Calculated properties

Calculations on a neutral Si vacancy (next to 4 Ge, 1 Mo, 1 Si and 4 W) in WMoGeSi3 (P4/mmm) (48-atom cell) with r2SCAN+SOC yield an average DOS within approximately ±0.4 eV of the Fermi level of 0.253 states/eV per atom. With optB88-vdW, we obtain for a neutral O interstitial in Y2ZrN3 (I4/mmm) (30-atom cell) an average DOS within approximately ±0.4 eV of the Fermi level of 0.143 states/eV per atom. With r2SCAN+rVV10, we obtain for a substitutional Zr impurity at the Hf site in HfCoAl₂ (P4/mmm, #123) (1/8 substitution) an average DOS within approximately ±0.4 eV of the Fermi level of 0.505 states/eV per atom and a maximum local spin moment of 0.851 μB. Calculations on a substitutional Sn impurity at the Ni site in L10 NiFe (with 25% tin) with HSE yield an average DOS within approximately ±0.4 eV of the Fermi level of 0.378 states/eV per atom, a spin polarization near the Fermi level of -39.31 %, a M_tot per cell of 13.76 μB and a maximum local spin moment of 3.205 μB. Calculations on a substitutional Bi impurity at the S site (site 1 of 4) in Nb₂MoVS₈ (Imm2, #44) (1/16 substitution) with rVV10 yield an average DOS within approximately ±0.4 eV of the Fermi level of 0.675 states/eV per atom. Calculations on triiron silicide (Fm-3m, #225) with GGA-PBEsol yield an average DOS within approximately ±0.4 eV of the Fermi level of 0.927 states/eV per atom, a spin polarization near the Fermi level of 18.10 %, a maximum local spin moment of 2.441 μB, a MAE per atom (> 0 for easy axis) of 0.000 meV atom⁻¹, a volumetric magnetocrystalline anisotropy Kmc (positive for easy axis, negative for easy plane) of 0.000 MJ/m³ and an orbital magnetic moment of the most magnetic element of 0.026 μB. When it is measured, the ordered moment is 2.2 μB (DO3, for Fe, B site) and the magnetic anisotropy constant is 0.0108 MJ/m³ (D0_3 (AlFe3 type), 0 K). Calculations on a neutral Zr vacancy in Zr3NO (R-3) (30-atom cell) with GGA-PBEsol yield an average DOS within approximately ±0.4 eV of the Fermi level of 0.503 states/eV per atom. With HSE, we obtain for a neutral Ta monovacancy (site 2 of 2) in V₃Ta₂NbC₆ (P4mm, #99) (supercell size: 48 atoms) an average DOS within approximately ±0.4 eV of the Fermi level of 0.348 states/eV per atom. Calculations on Sc₂IrCu (Fm-3m, #225) with EV93 yield an average DOS within approximately ±0.4 eV of the Fermi level of 0.595 states/eV per atom. With r2SCAN+SOC, we obtain for a neutral Zn monovacancy in Y₂CuZnAs₂O₂ (P-4m2, #115) (supercell size: 32 atoms) an average DOS within approximately ±0.4 eV of the Fermi level of 0.292 states/eV per atom. Calculations on a substitutional Ag impurity at the Pd site (next to 4 Hf and 8 Pd) in HfPd₆Al (P4/mmm, #123) (1/24 substitution) with r2SCAN+rVV10 (remark: doubtful) yield an average DOS within approximately ±0.4 eV of the Fermi level of 0.355 states/eV per atom. Calculations on a substitutional La impurity at the Ca site (16-fold site) in Ca₃Ni₇Si₂ (C2/m, #12) (1/9 substitution) with GGA-PBEsol yield an average DOS within approximately ±0.4 eV of the Fermi level of 0.565 states/eV per atom. With HSE, we obtain for Hf3Ti5N8 (R-3m) an average DOS within approximately ±0.4 eV of the Fermi level of 0.308 states/eV per atom. With WC, we obtain for Zr5BSn3 (P63/mcm) an average DOS within approximately ±0.4 eV of the Fermi level of 0.621 states/eV per atom. Calculations on Y₄Zn₃Al (Pmmm, #47) with r2SCAN+SOC yield an average DOS within approximately ±0.4 eV of the Fermi level of 0.688 states/eV per atom. Calculations on a neutral Mo vacancy (site 5 of 5) in TaWMo5 (I4mm) (35-atom cell) with SG4 yield an average DOS within approximately ±0.4 eV of the Fermi level of 0.590 states/eV per atom. Calculations on a neutral Rh antisite on the Ga site in Sc₂Rh₄ZnGa (P4/mmm, #123) (supercell size: 32 atoms) with r²SCAN yield an average DOS within approximately ±0.4 eV of the Fermi level of 0.485 states/eV per atom. With LDA, we obtain for Ga substituting for Si (site 1 of 2) in TiMo2Si2C5 (P3m1) (1 in 8) an average DOS within approximately ±0.4 eV of the Fermi level of 0.496 states/eV per atom. Calculations on a substitutional Al impurity at the Nb site (7-fold site) in Nb₅Te₄ (I4/m, #87) (with 20% aluminum) with HSE yield an average DOS within approximately ±0.4 eV of the Fermi level of 0.404 states/eV per atom. With vdW-DF2, we obtain for a neutral C monovacancy in V₂CGe (R3m, #160) (supercell size: 28 atoms) an average DOS within approximately ±0.4 eV of the Fermi level of 0.657 states/eV per atom. Calculations on a substitutional P impurity at the N site (site 1 of 2) in Sc₅N₄ (R-3m, #166) (with 25% phosphorus) with r²SCAN yield an average DOS within approximately ±0.4 eV of the Fermi level of 0.335 states/eV per atom. With mBEEF, we obtain for Ti₁₀CuSb₅ (C2, #5) an average DOS within approximately ±0.4 eV of the Fermi level of 0.859 states/eV per atom. Calculations on RhPt₄Al₅ (P4/m, #83) with HSE yield an average DOS within approximately ±0.4 eV of the Fermi level of 0.277 states/eV per atom. Calculations on Ba₂TiRuO₆ (P4/mmm, #123) with HSE yield an average DOS within approximately ±0.4 eV of the Fermi level of 0.274 states/eV per atom.